SiBCNH3Cl5 (P21/m) was studied in r²SCAN+rVV10 (remark: elastically unstable), where its density equals 1.93 g/cm³.
TlMnRuO6 (P312) was studied in r²SCAN + SOC, where its magnetic anisotropy constant equals 1.54 MJ/m³ and its magnetic anisotropy energy equals 0.50 meV per magnetic atom.